Computed values

gas-phase dissociative ionization e⁻ + AsMe2(NEtMe) → AsMe(NEtMe) + CH3⁺ + 2 e⁻ by PBE0-D3(BJ)//ωB97X-D3(BJ) (remark: not checked against measurements) -> thermochemical threshold E_th(0 K) 12.52 eV
the gas-phase ligand exchange RuF5 + GeH4 → RuHF4 + GeH3F by transition-state theory with Eckart tunneling on PW6B95-D3(BJ)//ωB97X-D3(BJ) (remark: not checked against measurements; overstated, as the saddle lies below the reactants) -> log10 k at 100 °C (high-pressure limit, k in cm³ molecule⁻¹ s⁻¹) -9.5, log10 k at 200 °C (high-pressure limit, k in cm³ molecule⁻¹ s⁻¹) -9.6, log10 k at 300 °C (high-pressure limit, k in cm³ molecule⁻¹ s⁻¹) -9.8, log10 k at 400 °C (high-pressure limit, k in cm³ molecule⁻¹ s⁻¹) -10.1
initially bare Au(100), after adsorbing 11.9 F per nm², removal of one surface atom as AuF(g), 1.34 nm² cell by rev-vdW-DF2//r2SCAN+rVV10 (remark: not checked against measurements; a rebuilt layer, which a real surface needn't reach; an upper bound) -> removal energy at the easiest site found, with any ligands taken from the surface 2.53 eV
amorphous oxide with a metal composition of In:Ga:Zn = 2:3:1, O atom (bonded to 2 Ga and 1 Zn; 3.13 Å from the defect) at interstitial H (charge -1; as a hydroxyl; nearest metals Zn at 2.3 Å, Ga at 2.5 Å, In at 2.7 Å, In at 3.0 Å and Ga at 3.1 Å) by r2SCAN (remark: such values missed their lab check; a learned potential made the glass; it may ionize in a larger cell; metals trap two of the electrons, and in HSE06 such forms are almost never as stable as charge +1; includes a lasting rearrangement of the glass) -> ¹⁷O quadrupole coupling C_Q (eQV_zz/h) 5.61 MHz, asymmetry parameter η of the electric field gradient tensor 0.53
tetragonal tin oxide SnO₂ (P4₂/mnm, no. 136), rutile-type structure, shear on (110) along [001], other stresses relaxed by r2SCAN -> Sn-O bond length (most elongated bond of this type) under a shear strain of 0% 2.060 angstrom, Sn-O bond length (most elongated bond of this type) under a shear strain of 1.4% 2.061 angstrom, Sn-O bond length (most elongated bond of this type) under a shear strain of 3.5% 2.063 angstrom, Sn-O bond length (most elongated bond of this type) under a shear strain of 7% 2.069 angstrom, Sn-O bond length (most elongated bond of this type) under a shear strain of 10.5% 2.081 angstrom, Sn-O bond length (most elongated bond of this type) under a shear strain of 14% 2.097 angstrom
gas-phase abstraction reaction of CrO₂Cl₂ with CH₃ to give CrO₂Cl and CH₃Cl by ωB97M-V//ωB97X-D3(BJ) (remark: this method missed its lab check on activation energies) -> ΔH‡(298 K) relative to separated reactants on the doublet surface 6.1 kJ mol⁻¹
2H-stacked MoS₂ (P63/mmc) in which rhenium substitutes for 4.17% of the molybdenum atoms (impurity density 7.7×10²⁰ cm⁻³), layered bulk crystal, periodically repeated neutral dopants, lattice parameters fixed at the undoped r2SCAN+rVV10 values by r2SCAN on r2SCAN+rVV10 geometries (remark: not checked against measurements) -> change in Fermi level penetration into the conduction band caused by the spin–orbit interaction (undoped host, rigid-band model, matched electron concentration) 0.000 eV
α-cristobalite SiO₂(101) with a single-silanol density of 4.9 nm⁻², reaction Ga-O-H* + SiH(NMe2)3 → Ga-O-SiH(NMe2)2* + HNMe2 (next cycle's ligand exchange; following O-H* + GaMe3 → O-GaMe2* + CH4 and then O-GaMe2* + H2O → O-GaMe(OH)* + CH4 and then O-GaMe(OH)* + H2O → O-Ga(OH)2* + CH4; the grafted Ga is bonded to one O and one OH of the surface), lateral cell size 1.63 nm² by RPBE//r2SCAN+rVV10 (remark: not checked against measurements; includes a rearrangement after desorption; the by-product is still bonded; the starting surface has a lower form) -> desorption energy E_des of the gaseous product -1.18 eV
gas-phase ligand exchange Sb(N(CH₃)₂)3 + Al(CH₃)₃ → Sb(N(CH₃)₂)2(CH₃) + Al(N(CH₃)₂)(CH₃)₂ by transition-state theory with Eckart tunneling on PBE0-D3(BJ)//ωB97X-D3(BJ) (remark: not checked against measurements; overstated, as the saddle lies below the reactants) -> log10 k at 100 °C (high-pressure limit, k in cm³ molecule⁻¹ s⁻¹) -14.5, log10 k at 200 °C (high-pressure limit, k in cm³ molecule⁻¹ s⁻¹) -14.9, log10 k at 300 °C (high-pressure limit, k in cm³ molecule⁻¹ s⁻¹) -15.0, log10 k at 400 °C (high-pressure limit, k in cm³ molecule⁻¹ s⁻¹) -15.1
hydroxylated α-Al₂O₃(0001) (15.3 bridging OH/nm²), Al atom (in a molecule with no bond to the surface; bonded to 3 C) of intact adsorbed Al2Me6, adsorption density 0.73 nm⁻² by r2SCAN+rVV10 (remark: partly dissociated, with a bond stretched by over 18%) -> minimum Al–C bond length 1.96 angstrom, distance from Al to its farthest bonded C neighbor 1.99 angstrom, vertical distance above the highest heavy atom of the adsorbate-free surface 3.9 angstrom
the reaction CH3C(N)NCH2O* → CH3C(N)NCH2* + O* on Cu(111) by r2SCAN+rVV10//rev-vdW-DF2 (remark: not checked against measurements) -> ΔE_rxn (species adsorbed separately) 0.56 eV
the reaction H2O* → OH* + H* on Ru(0001) precovered with 0.6 cymene per nm², 1.59 nm² cell, cymene: p-cymene by RPBE//rev-vdW-DF2 (remark: any barrier to entering the layer is left out) -> apparent activation energy relative to the gas-phase reactant 0.65 eV
amorphous HfO₂ on single-layer WSe₂, Se atom (bonded to 3 W at 2.49 to 2.51 Å; 3.5 Å from the defect's centre; 1.4 Å into the monolayer WSe2 from the other interface) at a Se vacancy (charge -2; 1.6 Å into the monolayer WSe2 from the interface) in a stack by r2SCAN ΔSCF on HSE06+D3(BJ) geometries (remark: atoms' shifts narrowly missed their lab check; one small model of the interface) -> Se 3d binding energy shift with respect to the same atom without the defect -0.89 eV
the reaction MoBr4* → MoBr3* + Br* on Mo(110) precovered with 7.1 CH3 per nm², 1.12 nm² cell by harmonic transition-state theory on r2SCAN+rVV10//rev-vdW-DF2 (remark: the same calculation in rev-vdW-DF2 missed its lab check on clean surfaces' barriers; may be too fast, as any rise to the separated fragments isn't counted) -> log10 of the forward rate constant in s⁻¹ at 200 °C 8.6, log10 of the forward rate constant in s⁻¹ at 300 °C 9.3, log10 of the forward rate constant in s⁻¹ at 400 °C 9.9, log10(reaction probability per collision from the gas) at 300 °C, site blocking by the layer ignored 0.0
Sb substituting for Si at the coincidence interface of tetragonal MoSi2(110) with bcc Ta(110), one solute atom per 1.06 nm², matched at 3:7 surface cells, rotated by 24.7°, Ta strained by 1.4% and -3.1% by PBEsol (remark: the same calculation in r2SCAN missed its lab check; an idealized interface, with no sites tried inside the Ta; the conductor would break within itself first) -> Rice-Wang ΔW_sep per solute, solute retained on the cleaved Ta surface (< 0 embrittling) -1.92 eV
amorphous In-Ga oxide (In:Ga = 1:5), Ga atom (bonded to 4 O; 3.44 Å from the defect) at interstitial H (charge -1; as a hydroxyl; nearest metals Ga at 2.6 Å, In at 2.7 Å, Ga at 2.8 Å, Ga at 3.1 Å and Ga at 3.2 Å) by r2SCAN (remark: not checked against measurements; a learned potential made the glass; metals trap two of the electrons, and in HSE06 such forms are almost never as stable as charge +1; includes a lasting rearrangement of the glass; without the cell's charged background, about 0.2 eV higher per unit of positive charge; with the core hole its sign may differ) -> ΔE_B(Ga 1s, initial state) with respect to the pristine-film Ga average -0.41 eV, initial-state Ga 1s core-level binding energy shift relative to the same atom in the defect-free structure -0.15 eV
scission of the Si–Si bond in the Si native oxide model cluster SiH(OSiH₃)₂-SiH₃ by aqueous OH⁻, with 3 extra explicit water molecules and 1 M etchant, via an associative route by LC-ωPBE-D3(BJ)/SMD//B3LYP-D4 (remark: this method missed its lab check) -> relative Gibbs energy of TS1 (Si-O bond forming and H transfer, 25 °C, separated reactants taken as zero) 41.9 kJ mol⁻¹
Si0.5Ge0.5(100)-(2×1), with one Cl on each dimer atom, I atom (bonded to Ge of the surface) of reacted SiH2I2 (split into ClH2ISi (with Cl from the slab, with no bond to the surface) and I (on Ge)), coverage 0.82 per nm² by PBEsol ΔSCF on r2SCAN+rVV10 geometries (remark: its lab check passed, but had no case like this; one random arrangement of the alloy; other products may be lower) -> I 3d5/2 binding energy (referenced to the vacuum level of the adsorbate-free surface, calibrated to one measured line) 624.91 eV
diamond(100)-(2×1), with one H on each dimer atom, after replacing 11.9 H per nm² by F, reaction H(surface) + HF(g) → F(surface) + H2(g), A = 1.01 nm² per surface cell by HSE06//r2SCAN+rVV10 (remark: r2SCAN+rVV10 missed its lab check on metals) -> avg. reaction energy, zero to current coverage 1.10 eV, interval-averaged reaction energy (coverage from 7.9/nm² to the current coverage) 1.46 eV
gaseous TeF5, name: tellurium pentafluoride by binary-encounter-Bethe (BEB) theory on G0W0 levels//ωB97X-D3(BJ) (remark: not checked against measurements) -> electron energy at the ionization cross section maximum 113 eV
4H-SiC (P6₃mc, no. 186), O_C–Ti_Si complex, minimum-energy configuration at every charge state by r2SCAN (remark: not checked against measurements) -> lowest principal value of the defect elastic dipole, q = +1, Fermi energy at the valence-band maximum (expansion positive) -4.2 eV, intermediate principal value of the elastic dipole tensor (positive = expansive) for charge state +1, Fermi level at the VBM 7.9 eV, elastic dipole tensor, max. principal value (q = +1, E_F at VBM, > 0 for expansion) 12.8 eV
non-crystalline Ga-Zn oxide of metal composition Ga:Zn = 1:5, O atom (bonded to 4 Zn; 3.79 Å from the defect) at an O vacancy (charge +2; the missing O was bonded to 1 Ga and 3 Zn; nearest metals Zn at 2.0 Å, Zn at 2.4 Å, Zn at 2.6 Å, Ga at 2.6 Å and Zn at 3.0 Å) by r2SCAN (remark: such values missed their lab check; a learned potential made the glass) -> ¹⁷O quadrupole coupling C_Q (eQV_zz/h) 1.45 MHz, asymmetry parameter η of the electric field gradient tensor 0.65
reaction HfCp(NH)* → Hf(NH)* + (Cp)* on Hf/N-terminated HfN(100) by harmonic transition-state theory on RPBE//rev-vdW-DF2 -> log10 of the forward rate constant in s⁻¹ at 200 °C -6.3, log10 of the forward rate constant in s⁻¹ at 300 °C -2.9, log10 of the forward rate constant in s⁻¹ at 400 °C -0.5, log10 of the reverse rate coefficient in s⁻¹ per surface site at 300 °C, for unit coverages of the reacting species 7.2
the reaction Ti(N(CH3)2)3Cp(g) + 33/8 SiH2Cl2(g) → TiSi(s) + 2 SiHCl3(g) + 3 CH3NCH2(g) + 9/8 SiCl2(g) + 5/2 C2H4(g) + 17/8 H2(g) by optB88-vdW//rev-vdW-DF2 (remark: this method missed its lab check, putting depositions too far uphill) -> electronic energy change of the reaction, ΔE 5.81 eV, Gibbs reaction energy at 200 °C, all gases at 1 bar each 1.47 eV, Gibbs reaction energy at 300 °C, all gases at 1 bar each 0.64 eV, Gibbs reaction energy at 400 °C, all gases at 1 bar each -0.18 eV